Computed values

compound, space group, case, theory, result
wurtzite GaN, -, "Be_Ga–Be_Ga complex, charge -1, spin 1/2, about Cs symmetry, nucleus: N with 1 Be at 1.83 Å and 3 Ga at 1.93 Å, 2.76 Å from the atom with the most spin", hybrid DFT (HSE06), isotropic part of the nitrogen-14 hyperfine tensor 12.5 MHz; ¹⁴N anisotropic hyperfine constant b (A∥ = a + 2b) 3.15 MHz; ¹⁴N quadrupole coupling constant e²qQ/h -0.69 MHz; quadrupolar asymmetry parameter ηQ 0.32; Voronoi spin population of the atom 0.058 electrons; l = 0 projected spin population in the atom's PAW sphere 0.005 electrons
h-BN, P63/mmc, "B on N's site next to Be on B's site, at the measured lattice, charge 0, spin 1/2, about Cs symmetry, nucleus: N with 3 B at 1.44 to 1.45 Å, 3.33 Å from the atom with the most spin, mean of 2 alike", DD-PBE0 on HSE06 geometries, isotropic part of the nitrogen-14 hyperfine tensor 2.41 MHz; ¹⁴N anisotropic hyperfine constant b (A∥ = a + 2b) 0.80 MHz; ¹⁴N quadrupole coupling constant e²qQ/h -0.10 MHz; Voronoi spin population of the atom 0.015 electrons